Computed values

Al(N(CH3)2)F2* → AlF2* + N(CH3)2* on the Al-terminated Al3Ti(110) surface by harmonic transition-state theory on RPBE//rev-vdW-DF2 => decadic logarithm of the forward rate coefficient in s⁻¹ at 200 °C 3.8, decadic logarithm of the forward rate coefficient in s⁻¹ at 300 °C 5.4, decadic logarithm of the forward rate coefficient in s⁻¹ at 400 °C 6.6, log10 of the reverse rate constant in s⁻¹ at 300 °C, per site at unit coverages 7.9, log10 of the reactive sticking probability at 300 °C -0.3
bare Ru(0001), reaction HfCp(OMe)3 → C8H13HfO3* + H* (by C-H scission; HfCp(OMe)3 = (cyclopentadienyl)trimethoxohafnium) at a full inhibitor layer of acetylacetone (enol) (bound by Hacac → C5H7O2* + ½ H2; 2.5 per nm²), less one molecule per cell,, 1.57 nm² cell by rev-vdW-DF2//r2SCAN+rVV10 (remark: not checked against measurements; other bonds change too) => final-state energy with products adsorbed, relative to reactants at infinite separation -0.53 eV
PbHf2C in P63/mmc, hexagonal by PBEsol + Boltzmann transport (remark: the same calculation in r2SCAN missed its lab check) => ρph along the a axis at 673 K 28.3 μΩ-cm, electrical resistivity due to phonon scattering at 673 K, current along c 103 μΩ-cm, direction-averaged phonon-limited resistivity at 673 K 37.3 μΩ-cm
melt-quenched amorphous InGaZnO4 (quench rate 3 K/ps), Zn atom (bonded to 4 O at 1.96 to 2.05 Å), defect-free, quenched sample 4 by r2SCAN meta-GGA (remark: such values missed their lab check; a learned potential made the glass) => ⁶⁷Zn quadrupole coupling constant (C_Q) -22.2 MHz, asymmetry parameter of the nuclear quadrupole interaction 0.71
first intermediate in the aqueous cleavage of the Si-N bond of Si(NHSiH3)3-NH2 (a cluster model of silicon nitride) by F⁻, 3 further explicit waters, etchant at 1 mol/L, associative path; at this point: adduct by B3LYP-D4/C-PCM => r(Si–N_leaving) 1.836 Å, Si–F distance to the incoming group 1.842 Å, angle of the new bond relative to the bond to the leaving group 177 °
W (110), bare, reaction [C3H9O3Si]* + HfCp(NMe2)3 → NMe2* + [C3H9O3Si]Hf(C5H5)(NMe2)2* (HfCp(NMe2)3 = (cyclopentadienyl)tris(dimethylamido)hafnium) at a full inhibitor layer of trimethoxy(phenyl)silane (bound by SiPh(OMe)3 → SiC9H13O3* + ½ H2; 1.3 per nm²), 1.48 nm² cell by r2SCAN+rVV10 (remark: not checked against measurements; a product has no bond to the surface, and might desorb; other bonds change too) => final-state energy with products adsorbed, relative to reactants at infinite separation -1.28 eV
H/Si(111) at a coverage of one H on each first-layer Si, reaction Si-H* + AlMe3 → Si-AlMe2* + CH4 (ligand exchange on a hydrogen-ended surface), 1.15 nm² cell by transition-state theory on HSE06-D3(BJ)//r2SCAN+rVV10 with a ωB97M-V cluster correction (remark: not checked against measurements) => log10 of the rate constant (s⁻¹) for reaction from the adsorbed state at 300 °C -0.1, log10 of the rate constant (s⁻¹) for reaction from the adsorbed state at 400 °C 1.6
β-ZrF4(100) decorated with a single ZrF4 unit, reaction Zr* + 4 F* + pyridine(g) → ZrF4(py)(g) (py = pyridine) at the added Zr atom (originally bonded to 6 F), 1.54 nm² cell by r2SCAN+rVV10 (remark: not checked against measurements) => overall reaction energy per atom removed 0.90 eV
hydroxylated α-Al2O3(0001) surface with 15.3 bridging OH groups per nm², Al atom (in CH4Al; bonded to H and C, and to 2 O of the surface) of reacted AlMe (turned into CH4Al (with H from the slab, on O)), coverage 0.73 per nm² by HSE06 ΔSCF on r2SCAN+rVV10 geometries (remark: its lab check passed, but had no case like this; other products may be lower) => Al 2p3/2 BE shift from the substrate signal -0.02 eV
amorphous HfO2 with 6.7 OH/nm², reaction C2H2N3* + H* → triazole at a full inhibitor layer of 1,2,4-triazole (bound by triazole + OH* → C2H2N3* + H2O; 4.2 per nm²), 1.19 nm² cell by transition-state theory on ωB97M-V//r2SCAN+rVV10 (remark: r2SCAN+rVV10 missed its lab check on layers' densities and losses; one patch of a glass that a learned potential made; other bonds change too; the loss may only thin the layer) => log₁₀ of the net reaction rate per surface site (s⁻¹) at 150 °C, side reactions ignored -6.1, log₁₀ of the net reaction rate per surface site (s⁻¹) at 250 °C, side reactions ignored -1.4, log₁₀ of the net reaction rate per surface site (s⁻¹) at 350 °C, side reactions ignored 1.7, log₁₀ of the net reaction rate per surface site (s⁻¹) at 450 °C, side reactions ignored 3.9
gas-phase reaction ZnH(OtBu) → Zn + tBuOH by transition-state theory on r2SCAN-D4//PBE0-D3(BJ) (remark: not checked against measurements) => log10 of the HPL rate constant k∞ in s⁻¹ at 200 °C -13.6, log10 of the HPL rate constant k∞ in s⁻¹ at 300 °C -8.8, log10 of the HPL rate constant k∞ in s⁻¹ at 400 °C -5.3
amorphous Ta2O5 with 4.7 OH/nm², reaction O-H* + Hf(MeCp)2Me2 → O-Hf(MeCp)2Me* + CH4 (Hf(MeCp)2Me2 = dimethylbis(methylcyclopentadienyl)hafnium), 1.27 nm² cell by rev-vdW-DF2//r2SCAN+rVV10 (remark: r2SCAN+rVV10 missed its lab check on barriers; one patch of a glass that a learned potential made; the saddle covers only part of the step; the slab has a lower form) => activation energy Ea referenced to the adsorbed state 0.35 eV, TS energy relative to separated reactants -0.87 eV
P substituting for Te in free-standing monolayer GaTe by r2SCAN+rVV10 (remark: a lower bound, as the guest's own compounds aren't counted; not checked against measurements) => ΔHf of the neutral defect, Ga-rich, P referenced to black P 0.41 eV, ΔHf of the neutral defect, Te-rich, P referenced to black P 1.13 eV
AlRu in Pm-3m, cubic, freestanding [110]-oriented nanowire, 0.98 nm in diameter,, 24 atoms per repeat, as Al12Ru12 by r2SCAN meta-GGA (remark: this method missed its lab check on elements' work functions; magnetic here, unlike the bulk, perhaps spuriously) => work function Φ 4.38 eV
reaction SiN(CH3)2* + H* → HN(CH3)2* + Si* on Si/Ti-terminated C54-TiSi2(131) (axes a < b < c) by rev-vdW-DF2 (remark: this method missed its lab check) => activation energy Ea (reference: reactants adsorbed separately) 1.13 eV
Pd2As in Cmc21, orthorhombic, r2SCAN structure, axes a < c < b by r2SCAN+SOC + Boltzmann transport with a constant mean free path (remark: the same calculation in r2SCAN missed its lab check) => ordinary low-field Hall coefficient RH for B ∥ a at 295 K (negative for electrons) -10.5 ×10⁻¹⁰ m³/C, ordinary RH at 295 K (H ∥ b, low-field limit, negative if electron-like) 1.15 ×10⁻¹⁰ m³/C, ordinary part of the weak-field Hall coefficient at 295 K for H//c (RH < 0 if electron-like) 3.33 ×10⁻¹⁰ m³/C, 295 K ordinary Hall coeff. (low field, avg. over directions, − for electrons, + for holes) -2.02 ×10⁻¹⁰ m³/C
non-crystalline Ga-Zn oxide of metal composition Ga:Zn = 1:1, Zn atom (bonded to 5 O at 1.92 to 2.38 Å), defect-free, quenched sample 2 by LAK on r2SCAN geometries (remark: such values missed their lab check; a learned potential made the glass) => ⁶⁷Zn quadrupole coupling constant (C_Q) -25.5 MHz
non-crystalline In-Ga oxide of metal composition In:Ga = 1:5, O atom (bonded to 1 In and 2 Ga; 2.71 Å from the defect) at an O vacancy holding two H (charge 0; as two H on metals; the missing O was bonded to 1 In and 3 Ga; nearest metals Ga at 2.1 Å, Ga at 2.1 Å, In at 2.3 Å, Ga at 2.8 Å and In at 3.5 Å) by r2SCAN meta-GGA (remark: not checked against measurements; a learned potential made the glass; with the core hole its sign may differ) => initial-state O 1s core-level shift (CLS) from the mean O binding energy in the defect-free film 0.28 eV, O 1s binding energy shift in the initial-state approximation, relative to the same atom without the defect -0.34 eV
adsorbate-free Si-terminated Ge(001) surface with 2×1 periodicity, reaction SiH2Cl2(g) → SiH2Cl* + Cl* (dissociative adsorption; the two halves go to the two atoms of one dimer) at whichever two nearby dimer atoms give the lowest path (bare Si and bare Si), 2.56 nm² cell by r2SCAN+rVV10 => transition-state interatomic distance of the Si–Si bond made in the reaction 2.98 Å, d(Cl–Si) at the TS (bond formed) 2.37 Å, TS bond length of the Si–Cl bond that is cleaved 2.18 Å, lower limit of the transition-state imaginary frequency 53 cm⁻¹
isolated neutral As–Pt atom pair, lowest electronic state found, head-on collision, by centre-of-mass energy by scalar-relativistic LDA (remark: not checked against measurements) => minimum interatomic separation R_min in a collision at 300 eV 0.915 Å, minimum interatomic separation R_min in a collision at 1000 eV 0.679 Å, minimum interatomic separation R_min in a collision at 3000 eV 0.502 Å
SrTiO3 with the perovskite structure, stress-free, space group I4/mcm, pseudocubic axes a ≤ b ≤ c by DFT-LDA (remark: the same calculation in r2SCAN+rVV10 missed its lab check; functionals disagree on whether it's polar; the soft mode is very sensitive to the pseudopotentials; omits the quantum motion that keeps real SrTiO3 non-polar) => soft-mode frequency (E ∥ a) 60 cm⁻¹, ω_soft (E ∥ b) 60 cm⁻¹, soft-mode frequency ωs in the c direction 74 cm⁻¹, soft-mode fraction of the ionic dielectric constant along a 0.99, b-axis soft-mode contribution normalized to the b-axis ionic dielectric constant 0.99, relative weight of the soft mode in the phonon part of the permittivity (E ∥ c) 1
O2(ads) on clean Ta(110), coverage 0.81 per nm², reacted: split into 2 × O (on Ta), 1 O-O bond opened by r2SCAN+rVV10 => total Bader charge of the atoms originally in the adsorbate -2.53 e, work function change upon adsorption -0.16 eV, magnitude of the net Hirshfeld spin moment on the adsorbate 0.00 Bohr magnetons
gas-phase dissociative ionization e⁻ + AlH2(OtBu) → AlH2⁺ + OtBu + 2 e⁻ by r2SCAN-D4//ωB97X-D3(BJ) (remark: not checked against measurements) => 0 K thermochemical limit for the reaction 12.02 eV
lead-doped tetragonal ZrO2 (space group P42/nmc) with Pb on 3.12% of its cation sites and compensating vacancies on 1.56% of its O sites, stress-free, one quasi-random Zr31PbO63 cell by HSE06 on r2SCAN+rVV10 geometries (remark: not checked against measurements) => calculated band gap Eg (counting any defect levels) 4.3 eV